Computed values

Q: What does r2SCAN+rVV10 give for triclinic Ag₅TiS₄ in P1̄, triclinic (remark: the magnetic order is undecided)?
A: The net magnetic moment μ is 0.07 μB/atom.

Q: What does r2SCAN meta-GGA give for Fe6RuAl8 in P4/mmm?
A: The calculated band-gap energy is 0.00 eV.

Q: What does DFT (PBEsol) give for tetragonal ThFeC in P4₂/mmc, tetragonal?
A: The theoretical density is 10.14 g/cm³, the ΔE vs. competing phases is 35 meV per atom and the electronic density of states at the Fermi level N(EF) is 0.47 per eV per atom.

Q: What does r2SCAN+rVV10 give for monoclinic Pr₂Cd₃Sb₄ in Pc, monoclinic?
A: The theoretical density is 6.66 g/cm³, the ΔE vs. competing phases is 15 meV per atom and the electronic density of states at the Fermi level N(EF) is 0.06 per eV per atom.

Q: What does derived from diffusion Monte Carlo on cohesion (with LDA's fixed nodes) and from the RPA on formation and cohesion (on r2SCAN's orbitals) give for orthorhombic BaB₄O₇ in Pmn2₁, orthorhombic?
A: The cohesive-energy deficit in the random-phase approximation (RPA) is 0.31 eV per atom.

Q: What does r2SCAN meta-GGA give for a (011̄5)-oriented rhombohedral BaMoO₃ surface in R3̄m, rhombohedral?
A: The surface formation energy is 1.14 J/m2.

Task: estimate the r2SCAN+U+rVV10 result for orthorhombic PtTiSF₆ in C222₁, orthorhombic.
Answer: theoretical density 5.31 g/cm³ and ΔE vs. competing phases 19 meV per atom

Task: estimate the r2SCAN meta-GGA result for trigonal Ag₂GaAlO₄ in P3̄m1, trigonal.
Answer: theoretical density 6.80 g/cm³, ΔE vs. competing phases 8 meV per atom and cohesive energy Ec 4.74 eV per atom

Q: What does r2SCAN meta-GGA give for orthorhombic Cu₆In in Imma, orthorhombic?
A: The theoretical density is 8.96 g/cm³, the ΔE vs. competing phases is 21 meV per atom, the cohesive energy Ec is 3.68 eV per atom and the electronic density of states at the Fermi level N(EF) is 0.28 per eV per atom.

Q: What does r2SCAN meta-GGA give for BiAtO2 in R-3m?
A: The theoretical density is 8.78 g/cm³, the ΔE vs. competing phases is 284 meV per atom and the electronic density of states at the Fermi level N(EF) is 0.24 per eV per atom.

Task: estimate the r2SCAN meta-GGA result for Cr3C2 in Pnma.
Answer: net magnetic moment μ 0.00 μB/atom

Task: estimate the SCAN result for monoclinic Ag₂TaSbO₆ in C2/c, monoclinic.
Answer: net magnetic moment μ 0.00 μB/atom